First-principles data

Crystal; Space group; Case; Method; Computed bandgap [eV]; experiment
FeB (iron monoboride); #63; under +6.75% shear between [100] and [001]; PBEsol; 0.00; unstrained FeB (Pnma): band gap = 0 eV (a metal, no gap)
Cs4TlCl5; I4; +2.4% uniaxial strain along [100]; LDA; 4.06; -
Mo3Ni; Cmmm; -; r²SCAN+rVV10; 0.00; -
Cu2GaAlS4; I-42m; -; HSE06; 2.20; -
Au₂SbSn; #166; (11-20)-plane biaxial strain: +1.5%, cell clamped out of plane; HSE06; 0.00; -
LaHf2Ni; P4/mmm; -; vdW-DF-cx; 0.00; -
AuHf₄Ir; #123; uniaxial strain ε = +3% along [001]; HSE06; 0.00; -
Al₅AsP₂Sb₂; #160; -1% (0001) biaxial strain; HSE06; 0.83; -
TiW₄; #166; in the TiTa₄ lattice; TM; 0.00; -
Mg₄STe₃; #25; -; GW (G0W0@r²SCAN); 3.31; -
FeV₅; #123; -; MS2; 0.00; -
TlNO₃ (thallium(I) nitrate); #160; in the KNO₃ lattice; HSE06; 4.31; -